With PBEsol on r2SCAN+rVV10 geometries, we obtain for a proton bound to O at the head-to-tail 90° domain wall on (101) in tetragonal PbTiO3 (defect coordinates (0, 0.5, 0.5) referred to the nonpolar parent cell, charge q = +1, wall coverage of one defect per 89 Å²) (remark: not checked against measurements; the periodic cell distorts the wall's potential step; uncorrected for its images' field, which can attract the wall) a binding energy to the wall (positive if they attract) of 0.076 eV and a size of its energy difference between the two domains of 0.016 eV.

Calculations on substitutional silicon at the Hf site in the 180° polarization domain wall lying on (010) in Pca2_1 HfO₂ (with the tetragonal pattern reversed and the polar layers in register, which is locally Pbca, at -2% biaxial strain across the polar axis, charge 0, defect at (0, 0, 0) of the non-polar parent's cell, one defect per 52 Å² of wall) with HSE06 on r2SCAN+rVV10 geometries (remark: not checked against measurements) yield a binding energy to the wall (positive if they attract) of 0.015 eV and a size of its energy difference between the two domains of 0.000 eV.

Calculations on Ba substituting for Pb at the head-to-tail 90° (101) domain wall in tetragonal PbTiO₃ (defect coordinates (0, 0, 0) referred to the nonpolar parent cell, charge q = 0, wall coverage of one defect per 89 Å²) with LDA on r2SCAN+rVV10 geometries (remark: not checked against measurements) yield a binding energy to the wall (positive if they attract) of 0.060 eV and a size of its energy difference between the two domains of 0.003 eV.